Computed values

Crystal & Method & Electron drift velocity at the onset of breakdown [10⁷ cm/s] \\
\hline
Ga4As3P with a thickness of 0.64 µm and a doping concentration of 1 × 10¹⁵ cm⁻³ & PBE phonon scattering with HSE06-matched bands in an energy-diffusion equation & 0.559 \\
10 µm of 3C-BN, doped to 1e16 cm⁻³ & PBE electron-phonon scattering with PBE bands corrected to HSE06, in an energy-diffusion equation & 1.52 \\
40-micron zincblende GaN film with a doping level of 2 x 10^15 cm^-3 & PBE electron-phonon scattering with PBE bands corrected to HSE06, in an energy-diffusion equation & 1.19 \\